DFT results

[DFT (LDA)] Sn3HfSe3S5 (Cm) (remark: doubtful: the gap is so narrow that the bands may be inverted): directionally averaged hole effective mass (harmonic mean) = 0.404 m₀
[DFT (PBEsol)] MnCoSn2 (Fm-3m) (remark: not the ground state): DOS near E_F (about ±0.2 eV) = 1.482 states/eV per atom, mean carrier speed at the Fermi energy = 2.156 10⁵ m/s, degree of spin polarisation around E_F = -55.50 %, elastic stiffness c11 = 90.94 GPa, elastic stiffness c12 = 85.08 GPa, elastic stiffness c44 = -14.17 GPa
[DFT (PBEsol)] Al5ScN6 (Cm): unit-cell edge length a = 11.46 angstrom, unit cell dimension b = 3.174 angstrom, c-axis length = 7.481 angstrom
[DFT (PBE)] NbTiSr2O6 (Fm-3m): D_calc = 5.335 g/cm^3, ⟨d_NN⟩ = 2.161 angstrom, unit-cell edge length a = 8.005 angstrom, mean Nb–neighbor distance (6 nearest neighbors) = 2.011 angstrom, mean Ti–neighbor distance (6 nearest neighbors) = 1.992 angstrom